Calculated properties

tetragonal Sr₂Pb₃ (space group P4/mbm) / optB88-vdW / density of states within about 0.2 eV of the Fermi energy 0.575 states/eV per atom
rhombohedral PdAu (space group R-3m), (11-20) surface plane, 7.2 Å film / EAM (force field) / surface energy σ 1.43 J m⁻²